{"compound": "cubic lanthanum sesquioxide", "space_group": "Ia-3", "system": "interstitial Si atom", "method": "r²SCAN", "Bader charge of the Si atom (defect charge +4) [e]": 3.29}